PW6B95-D3(BJ)//ωB97X-D3(BJ) gives the gas-phase protolysis WO(CH3O)F3 + CH3OH → WO(CH3O)2F2 + HF (remark: the same calculation in ωB97M-V missed its lab check on transition metals' reaction enthalpies) a reaction enthalpy at 298 K of 8.9 kJ/mol.
HSE gives missing O atom with S added, near the boundary of amorphous ZrO2 on amorphous Al2O3 (0.1 angstroms inside the Al2O3 (amorphous) from interface 1) (remark: one site in one model; the passivant doesn't stay bonded at the defect; includes a wider rearrangement of the stack; an unsure charge correction; this method missed its lab check) a transition level above valence band of amorphous ZrO2 (+6/+2) of 2.07 eV.
PBE0-D3(BJ)/SMD//B3LYP-D4 with 12 explicit outer waters gives the aqueous redox couple [VO2F(OH)]⁻/[VOF(OH)2(H2O)]⁻, written as [VO2F(OH)]⁻ + H2O + H⁺ + e⁻ ⇌ [VOF(OH)2(H2O)]⁻ (remark: the method's mean absolute error on like measurements is 0.19 V) a standard reduction potential vs SHE of 0.57 V.
HSE06 (partly with r2SCAN force constants) + T-matrix and Boltzmann transport predicts that palladium incorporated on the zinc sublattice in wurtzite zinc oxide in P63mc (q = +1, S = 3/2, n_def = 1×10²⁰ cm⁻³, without phonon–carrier scattering, orientational average) (remark: the same calculation in r2SCAN missed its lab check on dopants that give free carriers; the defect's scattering is probably a little low; leaves out scattering by the defect's spin or reorientation) has a reduction of the lattice thermal conductivity at 300 K of 27 % and an added thermal resistivity at 300 K of 6.9 m K/kW.
HSE gives In on Hf's site near the interface of amorphous HfO2 on amorphous In3GaZn2O8 (0.7 Å into the amorphous HfO2 from interface 2, at a site bonded to 8 O) (remark: one site in one model; a metastable level; the glass itself may hold the carrier; this method missed its lab check; includes rebonding) a vertical level above valence band of amorphous In3GaZn2O8 (charge 0 to -1) of 2.71 eV, a relaxation energy after the vertical transition (charge 0 to -1) of 1.75 eV, a vertical level above valence band of amorphous In3GaZn2O8 (charge -1 to 0) of 0.21 eV, a relaxation energy after the vertical transition (charge -1 to 0) of 0.75 eV and a mass-weighted displacement ΔQ between the charge states (0/-1) of 6.1 amu^½ Å.
HSE gives a Si vacancy with added H near the interface of nitrided SiO2 on 4H-SiC(11-20) (2.2 Å on the 4H-SiC side of interface 1) (remark: one site in one model; a metastable level; the passivant doesn't stay bonded at the defect; the defect moves or rebonds away from this site; includes a wider rearrangement of the stack; its depth differs with its charge; a broken-symmetry spin state; this method missed its lab check) a transition level above valence band of 4H-SiC (+1/0) of 0.61 eV.
HSE gives technetium incorporated on the zirconium sublattice in m-zirconia (charge -3, spin 1, about C1 symmetry, nucleus: Zr with 7 O at 2.05 to 2.29 Å, 3.19 Å from the atom with the most spin) (remark: hardly checked against measurements for such a metal; this charge is never the stable one; the ground state is unsure; the isotropic part is numerically unsure by about 3 MHz; the isotropic part lacks core polarization) a principal ⁹¹Zr hyperfine value (smallest in size) of -5.26 MHz, a principal ⁹¹Zr hyperfine value (middle in size) of -5.97 MHz and a principal ⁹¹Zr hyperfine value (largest in size) of -6.64 MHz.
PBEsol ΔSCF on HSE06 geometries predicts that an O atom (bonded to 2 Ga at 1.85 to 1.89 Å and 1 Zn at 2.05 Å; 4.7 Å from the defect's centre; 1.0 Å into the amorphous InGa3Zn2O8 from the interface) at N on O's site with added H (charge 0; 1.0 Å into the amorphous InGa3Zn2O8 from the interface) in a stack of a-Al2O3 on a-InGa3Zn2O8 (remark: atoms' shifts narrowly missed their lab check; one small model of the interface) has a core-level O 1s binding-energy shift (relative to the mean line inside the amorphous InGa3Zn2O8 without the defect) of -0.15 eV, an initial-state part of the O 1s shift (relative to the mean line inside the amorphous InGa3Zn2O8 without the defect) of -0.28 eV and a final-state (screening) part of the O 1s shift (relative to the mean line inside the amorphous InGa3Zn2O8 without the defect) of 0.13 eV.
r2SCAN+rVV10 predicts that Al0.67Sc0.33N in the flat-layer P6_3/mmc-type hexagonal structure (planarity imposed), with Ca on 4.17% and Hf on 4.17% of cation sites (fully relaxed Al28Sc16Hf2Ca2N48 supercell, one special quasi-random structure) has a mean Bader charge of Al of 2.51 e, a mean Bader charge of Sc of 1.88 e, a mean Bader charge of Hf of 2.35 e, a mean Bader charge of Ca of 1.39 e and a mean Bader charge of N of -2.24 e.
r²SCAN predicts that an O atom (bonded to 1 In and 2 Ga; 3.03 Å from the defect) at interstitial H (charge -1; as H on metal; nearest metals Ga at 1.6 Å, Ga at 2.7 Å, Zn at 2.7 Å, Zn at 3.0 Å and Zn at 3.3 Å) in amorphous In-Ga-Zn-O (In:Ga:Zn = 1:2:1) (remark: not checked against measurements; a learned potential made the glass; usually not the lowest form at this charge; without the cell's charged background, about 0.2 eV higher per unit of positive charge; with the core hole its sign may differ) has an initial-state O 1s binding-energy shift (relative to its element's mean in the defect-free film) of -0.27 eV and an initial-state O 1s binding-energy shift (relative to the same atom without the defect) of -0.11 eV.
GGA-PBEsol predicts that Br atom adsorption on the (110) surface of molybdenum in Im-3m (unreconstructed vicinal (5 4 -1) surface, steps along [1-11], terrace width 11.5 Å, one Br per 8.1 Å of step length, Br at a step site, bound to 2 step-edge and 1 terrace Mo atoms) (remark: not checked against measurements) has an energy relative to its best terrace site of -0.08 eV.
harmonic transition-state theory on r2SCAN+rVV10//rev-vdW-DF2 predicts that the CH2CCHC(CH2)O* → CH2CCHCCH2* + O* step on a η2-CuAl(001) slab with Al/Cu termination, Miller indices referred to axes b < c < a (remark: the same calculation in rev-vdW-DF2 missed its lab check on barriers; a much lower path may exist) has a log10 of the forward rate constant in s⁻¹ (200 °C) of -3.4, a log10 of the forward rate constant in s⁻¹ (300 °C) of -0.5, a log10 of the forward rate constant in s⁻¹ (400 °C) of 1.5 and a log10 of the backward rate constant in s⁻¹ (300 °C, per site at unit coverages) of -0.1.
GGA-PBEsol predicts that the band of the antisymmetric C-H stretch of CH3 bonded to Si (4 modes per cell) at the reacting site after the step O-H* + SiMe3(NC4H8) → O-SiMe2(NC4H8)* + CH4 on α-cristobalite SiO2(101) with 4.9 single silanols per nm² (1.6 nm² cell) (remark: the product may have lower forms) has a mean length of the stretching bonds of 1.104 Å.
TASK gives an extra oxygen atom in an interstitial position near the Al2O3/SiC(0001) boundary (4H polytype) (0.4 Å into the amorphous Al2O3 from interface 2, the C face, (000-1), of 4H-SiC against Al2O3, bonded to 3 Si at charge +2, bonded to 2 Al + 1 C at charge -2) (remark: one site in one model; a metastable level in HSE06; includes a wider rearrangement of the stack; the defect moves or rebonds away from this site; its depth differs with its charge; the same calculation in HSE06 missed its lab check) a transition level above valence band of 4H-SiC (+2/+1) of 1.77 eV and a transition level above valence band of 4H-SiC (+1/0) of 1.12 eV.
r2SCAN+rVV10 gives a free-standing (-201) nanosheet of β-Ga2O3 (C2/m) containing 6 layers of cations ((2×1) cell, 1 × (O replaced by 2 Cl) on each face per 45 Å² cell, indexed on a 12.2 × 3.0 × 5.8 Å cell) (remark: not checked against measurements; the k-mesh can miss a band edge) an electron affinity (from the bulk band edge, mean of both faces) of 6.00 eV.
HSE06-D3(BJ)//r2SCAN+rVV10 predicts that the reaction Mn* + CNCH3(g) → Mn(CNCH3)* at a top Mn atom (originally bonded to 5 Cl) on MnCl2(10-14) facet (1.58 nm² supercell) (remark: not checked against measurements) has a reaction energy of the ligand's uptake of -0.90 eV.
RPBE//r2SCAN+rVV10 gives the ligand transfer Cl* + H(Me2amd) → Me2amd* + HCl (Me2amd = N,N'-dimethylacetamidinate), which hands Me2amd to a top Hf atom (originally bonded to 4 O and 3 Cl) on Cl-terminated (-111) surface of monoclinic HfO2 with 9.2 Cl atoms per nm² (1.31 nm² supercell) (remark: r2SCAN+rVV10 missed its lab check on barriers; a lower path may exist; a surface atom is also pulled from its site; includes the strain of a crowded layer; the saddle may be that of another motion) an activation barrier (from the adsorbed state) of 1.98 eV and a transition-state energy (relative to the separated reactants) of 2.32 eV.
RPBE//rev-vdW-DF2 gives Al(Me-amd)Cl* → AlCl* + Me-amd* on the Al/Ru-terminated RuAl(110) surface (Me-amd: N,N'-dimethylacetamidinate) an activation barrier from the adsorbed reactant of 0.51 eV.
HSE predicts that the lithium–germanium complex (Li(Al)–Ge(Al)) in 2H-aluminum nitride (charge 0, spin 1/2, about Cs symmetry, nucleus: N with 4 Al at 1.89 to 1.91 Å, 2.88 Å from the atom with the most spin, mean of 2 alike) has a principal ¹⁴N hyperfine value (smallest in size) of 1.02 MHz, a principal ¹⁴N hyperfine value (middle in size) of 1.06 MHz, a principal ¹⁴N hyperfine value (largest in size) of 8.56 MHz and a core-polarization part of the isotropic ¹⁴N hyperfine coupling of -2.33 MHz.
HSE predicts that N replacing O, plus added H, near the interface of an amorphous SiO2 layer on amorphous InGaZnO4 (3.0 angstroms inside the InGaZnO4 (amorphous) from interface 1) (remark: one site in one model; a metastable level; the passivant doesn't stay bonded at the defect; includes a wider rearrangement of the stack; an unsure charge correction; its depth differs with its charge; this method missed its lab check) has a transition level above valence band of amorphous InGaZnO4 (+3/+2) of 1.25 eV.
RPBE//rev-vdW-DF2 gives the reaction NH3* → NH2* + H* on Rh(211) precovered with 1.7 (EtCp) per nm² (1.78 nm² cell) (remark: not checked against measurements) a reaction energy (each species adsorbed separately) of -0.33 eV.
HSE predicts that the gallium–carbon complex (Ga(Al)–C(Al)) in alpha-alumina (charge +2, spin 1/2, about C1 symmetry, nucleus: O with 4 Al at 1.88 to 2.04 Å, 2.43 Å from the atom with the most spin) has an isotropic ¹⁷O hyperfine coupling a of -25.1 MHz, an axial ¹⁷O hyperfine coupling b (A∥ = a + 2b) of -28.7 MHz, a quadrupole coupling eQVzz/h of ¹⁷O of -1.16 MHz, a field-gradient asymmetry η of 0.86, a net spin on the atom (in its Voronoi cell) of 0.165 electrons and a net s spin on the atom (in its PAW sphere) of 0.004 electrons.
r2SCAN+rVV10 predicts that the band of the Si-H stretch of SiH bonded to three Si (the highest in wavenumber of 3 such; one mode per cell) at the reacting site after the step Si-H* + Ir(acac)3 → Si-Ir(acac)2* + Hacac on Si(100)-(2×1) with the dangling bond of each dimer atom saturated by H (1.2 nm² surface cell) (remark: the product may have lower forms) has a mean length of the stretching bonds of 1.480 Å and a Cartesian force constant between the bond's two atoms (along the bond) of 16.9 eV/Å².
harmonic transition-state theory on RPBE//rev-vdW-DF2 gives the elementary step NH2NH* + * → NHNH* + H* on Ir(100) a log10 of the forward rate constant in s⁻¹ (200 °C) of 6.3, a log10 of the forward rate constant in s⁻¹ (300 °C) of 7.5, a log10 of the forward rate constant in s⁻¹ (400 °C) of 8.4 and a log10 of the backward rate constant in s⁻¹ (300 °C, per site at unit coverages) of -0.1.
r²SCAN predicts that Os impurity in rhenium in P63/mmc (remark: this method missed its lab check on differences between solutes) has an equilibrium activation energy of diffusion by vacancies, from its most stable site of 5.48 eV.
r²SCAN gives polar o-HfO2 with 6.25% of the cations replaced by Ti (+2% biaxially strained (001) film, disorder represented by a single Hf30Ti2O64 SQS, concerted polarization flip, polar and spacer layers exchanging roles) (remark: not checked against measurements) an energy of the reversed state relative to the start, with the dopants left in place of 0.0 meV per formula unit and a spontaneous polarization (half the charge switched along c) of 39.8 μC/cm².
optB86b-vdW on r2SCAN geometries predicts that palladium incorporated on the niobium sublattice in diniobium nitride in P-31m (remark: not checked against measurements) has a solution energy (against bulk Pd and bulk Nb) of 2.32 eV.
r2SCAN+rVV10 gives a Cl atom (bonded to Si of the surface; one of 2 alike) of reacted SiCl4 (split into Cl2Si (on N) and 2 × Cl (on Si)) on bare β-Si3N4(10-10) (coverage 0.76 per nm²) (remark: other products may be lower) a bond length Cl-Si (to the surface) of 2.04 Å and a height above the adsorbate-free surface's top heavy atom of 2.5 Å.
LAK on r2SCAN geometries predicts that InAlP2 in the P-4m2 structure with 12.5% Ge occupancy of the In sublattice (1.4×10²¹ cm⁻³) (periodically doped ordered alloy, neutral impurities, r2SCAN cell parameters from before doping, excluding SOC) (remark: not checked against measurements) has an energy of the conduction valley at 0.21 of the way from Γ to Z relative to the band edge (undoped host) of 0.137 eV and an energy of the conduction valley at R relative to the band edge (undoped host) of 0.324 eV.
r2SCAN+rVV10 gives an O atom (in Cl2MoO2; bonded to Mo, and to Si of the surface) of reacted MoO2Cl2 (turned into Cl3MoO2 (with Cl from the slab, on Si)) on Cl/Si0.5Ge0.5(100)-(2×1) with two Cl per dimer, one on each atom (coverage 0.82 × 10¹⁴ cm⁻²) (remark: one random arrangement of the alloy; other products may be lower) a bond length O-Mo of 1.89 Å, a bond length O-Si (to the surface) of 1.64 Å and a height above the adsorbate-free surface's top heavy atom of -0.5 Å.
r²SCAN predicts that the (10-11) face of tantalum nitride in P-6m2 (WC-type, 17.2 Å thick slab, relaxed (1×1) surface cell, cleaved between atomic layers 1.59 Å apart, opposite faces Ta- and N-terminated, N atom 0.31 Å below the topmost atom of the Ta-terminated face) (remark: r2SCAN probably overstates the clean faces' magnetism) has an outward displacement from the bulk site of -0.05 Å, a lateral displacement from the bulk site of 0.04 Å, a Bader charge of -1.63 e, a shortest N-Ta distance of 2.182 Å and an atomic magnetic moment of 0.02 μB.
LAK with a full core hole on r2SCAN geometries predicts that an O atom (neighbours Ga at 1.92 Å (which has 4 O), Zn at 1.96 Å (4 O), Zn at 2.03 Å (3 O), Zn at 2.15 Å (5 O); 2.89 Å from the defect) at an O vacancy (charge 0; the missing O was bonded to 1 Ga and 2 Zn; nearest metals Ga at 1.5 Å, Zn at 1.7 Å, Zn at 2.2 Å, Zn at 3.1 Å and Zn at 3.2 Å) in amorphous In-Ga-Zn-O (In:Ga:Zn = 1:1:4) (broadened by 1 eV, energy scale aligned to the experimental peak of ZnO) (remark: not checked against measurements; a learned potential made the glass) has a peak cross-section of the O K-edge absorption (1st of 3 peaks) of 1.03 Mb, a peak cross-section of the O K-edge absorption (2nd of 3 peaks) of 0.98 Mb and a peak cross-section of the O K-edge absorption (3rd of 3 peaks) of 0.51 Mb.